Calculated properties

[LDA] Ga1 N2 Sc1 (P4/mmm) (remark: doubtful: it includes the strain energy of another functional's geometry): alloy formation enthalpy from the Fm-3m parent compounds ScN and GaN = 96.50 meV atom⁻¹